Simulation summary

low-density non-crystalline InGaZnO4 (mass density 5.53 g/cm³), O atom (bonded to 1 In and 2 Ga at 1.84 to 2.23 Å), undefected host, quenched structure no. 1
functional: HSE06 on r2SCAN geometries
remark: such values missed their lab check; a learned potential made the glass
electric quadrupole coupling constant C_Q of the O-17 nucleus: 5.35 MHz

a-In–Ga–Zn–O with cation ratio In:Ga:Zn = 4:1:1, O atom (bonded to 3 In and 1 Zn; 2.82 Å from the defect) at an O vacancy (charge 0; the missing O was bonded to 2 In, 1 Ga and 1 Zn; nearest metals Ga at 1.3 Å, In at 2.0 Å, In at 2.4 Å, Zn at 2.5 Å and In at 3.5 Å)
functional: LAK on r2SCAN geometries
remark: such values missed their lab check; a learned potential made the glass
electric quadrupole coupling constant C_Q of the O-17 nucleus: -3.83 MHz

a-In–Ga–Zn–O with cation ratio In:Ga:Zn = 5:1:6, O atom (bonded to 4 In; 3.82 Å from the defect) at an O vacancy holding two H (charge 0; as two H on metals; the missing O was bonded to 1 In, 1 Ga and 1 Zn; nearest metals Zn at 1.9 Å, Ga at 1.9 Å, In at 2.3 Å, Zn at 3.4 Å and Zn at 3.5 Å)
functional: HSE06 on r2SCAN geometries
remark: such values missed their lab check; a learned potential made the glass
electric quadrupole coupling constant C_Q of the O-17 nucleus: 2.15 MHz

a-In–Ga–Zn–O with cation ratio In:Ga:Zn = 10:1:1, O atom (bonded to 3 In; to 4 In without the defect; 2.65 Å from the defect) at an O vacancy (charge +2; the missing O was bonded to 3 In; nearest metals In at 2.4 Å, In at 2.6 Å, In at 2.9 Å, In at 2.9 Å and Zn at 3.2 Å)
functional: LAK on r2SCAN geometries
remark: such values missed their lab check; a learned potential made the glass
electric quadrupole coupling constant C_Q of the O-17 nucleus: 4.77 MHz

a-In–Ga–Zn–O with cation ratio In:Ga:Zn = 1:1:2, O atom (bonded to 2 In and 2 Zn; to 1 In and 2 Zn without the defect; 3.06 Å from the defect) at an O vacancy holding one H (charge +1; as H on metal; the missing O was bonded to 2 In and 2 Zn; nearest metals In at 1.9 Å, Zn at 2.5 Å, In at 2.6 Å, Zn at 3.0 Å and Zn at 3.4 Å)
functional: r²SCAN
remark: such values missed their lab check; a learned potential made the glass
electric quadrupole coupling constant C_Q of the O-17 nucleus: 4.83 MHz
ηQ: 0.19

amorphous In-Ga-Zn oxide (In:Ga:Zn = 1:3:2), O atom (bonded to 1 In, 1 Ga and 1 Zn at 1.86 to 2.12 Å), defect-free, quenched sample 4
functional: r²SCAN
remark: such values missed their lab check; a learned potential made the glass; the sign means little, as η is near 1
electric quadrupole coupling constant C_Q of the O-17 nucleus: 5.84 MHz
ηQ: 0.91